Calculated properties

We ran r²SCAN+rVV10 on the reaction Mo(PhEt)2 → Mo(PhEt)* + PhEt (Mo(PhEt)2 = bis(ethylbenzene)molybdenum) on (-111) facet of monoclinic HfO2 bearing 2.3 terminal and 6.9 bridging chlorine atoms per square nanometer (1.31 nm² surface unit cell) (remark: this method missed its lab check on barriers; a lower path may exist; a spin crossing wasn't calculated; an electron probably moves on adsorption; includes the strain of a crowded layer; the saddle may be that of another motion) and found that its activation energy E_a referenced to the adsorbed state is 1.67 eV.